DFT results

* amorphous In-Ga oxide (In:Ga = 2:1), In atom (bonded to 6 O; 3.47 Å from the defect) at an O vacancy holding two H (charge +2; as one H on metal and a hydroxyl; the missing O was bonded to 1 In and 2 Ga; nearest metals Ga at 1.8 Å, Ga at 2.0 Å, In at 2.6 Å, In at 3.3 Å and In at 3.3 Å): r²SCAN (remark: such values missed their lab check, which had only other elements; a learned potential made the glass; includes a lasting rearrangement of the glass) indium-115 quadrupolar coupling C_Q 267 MHz, electric field gradient asymmetry parameter 0.60
* amorphous oxide with a metal composition of In:Ga:Zn = 2:1:3, In atom (neighbours O at 2.05, 2.17, 2.20, 2.22 and 2.26 Å; nearest metal Zn at 3.29 Å; 2.57 Å from the defect) at interstitial H (charge +1; as a hydroxyl; nearest metals In at 2.5 Å, In at 2.6 Å, Ga at 2.6 Å, Zn at 2.7 Å and In at 2.7 Å): r²SCAN (remark: such values missed their lab check, which had only other elements; a learned potential made the glass) indium-115 quadrupolar coupling C_Q -256 MHz, electric field gradient asymmetry parameter 0.86
* amorphous oxide with a metal composition of In:Ga:Zn = 1:4:1, In atom (bonded to 6 O at 2.11 to 2.28 Å), defect-free, quenched sample 8: r²SCAN with semicore states (remark: such values missed their lab check, which had only other elements; a learned potential made the glass; the sign means little, as η is near 1) indium-115 quadrupolar coupling C_Q 165 MHz
* In-Zn-O in the amorphous phase (In:Zn at. ratio 5:1), In atom (bonded to 5 O; 3.92 Å from the defect) at interstitial H (charge -1; as a hydroxyl; nearest metals In at 2.5 Å, In at 2.5 Å, In at 2.6 Å, In at 2.9 Å and In at 2.9 Å): r²SCAN (remark: such values missed their lab check, which had only other elements; a learned potential made the glass; the structure isn't a minimum in HSE06; it may ionize in a larger cell; metals trap two of the electrons, and in HSE06 such forms are almost never as stable as charge +1; includes a lasting rearrangement of the glass) indium-115 quadrupolar coupling C_Q 163 MHz, electric field gradient asymmetry parameter 0.87
* amorphous In-Ga oxide (In:Ga = 1:2), In atom (bonded to 6 O at 2.12 to 2.19 Å), defect-free, quenched sample 6: r²SCAN with semicore states (remark: such values missed their lab check, which had only other elements; a learned potential made the glass) indium-115 quadrupolar coupling C_Q 117 MHz
* In-Ga-O in the amorphous phase (In:Ga at. ratio 3:1), In atom (bonded to 5 O at 2.08 to 2.17 Å), defect-free, quenched sample 6: r²SCAN with semicore states (remark: such values missed their lab check, which had only other elements; a learned potential made the glass) indium-115 quadrupolar coupling C_Q 274 MHz
* amorphous In-Zn oxide (In:Zn = 2:1), In atom (bonded to 5 O; to 6 O without the defect; 2.37 Å from the defect) at an O vacancy holding one H (charge -1; as H on metal; the missing O was bonded to 4 In; nearest metals In at 1.7 Å, In at 2.4 Å, In at 2.5 Å, In at 2.5 Å and Zn at 2.8 Å): r²SCAN (remark: such values missed their lab check, which had only other elements; a learned potential made the glass; it may ionize in a larger cell; metals trap two of the electrons, and in HSE06 such forms are almost never as stable as charge +1; includes a lasting rearrangement of the glass) indium-115 quadrupolar coupling C_Q -65 MHz, electric field gradient asymmetry parameter 0.58
* amorphous oxide with a metal composition of In:Ga:Zn = 3:2:1, In atom (bonded to 5 O at 2.03 to 2.26 Å), defect-free, quenched sample 4: r²SCAN with semicore states (remark: such values missed their lab check, which had only other elements; a learned potential made the glass) indium-115 quadrupolar coupling C_Q 235 MHz